First-principles data

Q: What does r2SCAN meta-GGA give for trigonal Gd2CF2 [P-3m1, trigonal]?
A: The calculated band gap E_g is 1.36 eV.

Q: What does HSE06 hybrid DFT give for monoclinic ordered PbAu2Se0.5S1.5 [P21, monoclinic]?
A: The calculated band gap E_g is 1.60 eV.

Q: What does r2SCAN meta-GGA give for cubic La3Tl [Pm-3m, cubic] (NSP calculation)?
A: The calculated band gap E_g is 0.00 eV.
When La3Tl (L1_2, AuCu3 type, Pm-3m) is measured, the band gap is 0 eV (a metal, no gap).

Q: What does HSE06 hybrid DFT give for tetragonal KLiSe [P4/nmm, tetragonal]?
A: The calculated band gap E_g is 3.52 eV.

Task: estimate the HSE06 hybrid DFT result for monoclinic RhTeI [C2/m, monoclinic].
Answer: calculated band gap E_g 1.17 eV

Q: What does r²SCANh give for YWO4 [P-1]?
A: The calculated band gap E_g is 1.99 eV.

Task: estimate the r²SCANh result for rhombohedral LiThNSe [R-3m, rhombohedral].
Answer: calculated band gap E_g 2.53 eV

Task: estimate the HSE06 hybrid DFT result for triclinic P2TeO7 [P1, triclinic].
Answer: calculated band gap E_g 5.35 eV

Task: estimate the HSE06 with spin-orbit coupling result for tetragonal Rb2CuAuBr6 [I4/mmm, tetragonal].
Answer: calculated band gap E_g 0.73 eV

Q: What does HSE06 hybrid DFT give for rhombohedral Sr2LuSbO6 [R-3, rhombohedral]?
A: The calculated band gap E_g is 5.59 eV.

Q: What does HSE06 hybrid DFT give for Tl2HgO2 [C2/m]?
A: The calculated band gap E_g is 1.72 eV.

Q: What does r2SCAN meta-GGA give for tetragonal InGaTe5 [I-4, tetragonal]?
A: The calculated band gap E_g is 1.32 eV.

Q: What does r²SCAN+rVV10 give for orthorhombic TlHgBr3 [Cmcm, orthorhombic]?
A: The calculated band gap E_g is 1.98 eV.

Task: estimate the r²SCAN+rVV10 result for monoclinic Cs2TiCl4F2 [C2/m, monoclinic].
Answer: calculated band gap E_g 2.49 eV

Q: What does r2SCAN meta-GGA give for La2MgReO6 [R-3]?
A: The calculated band gap E_g is 1.48 eV.

Q: What does r²SCAN+rVV10 give for CsK2Au3Bi2 [R-3m]?
A: The calculated band gap E_g is 0.98 eV.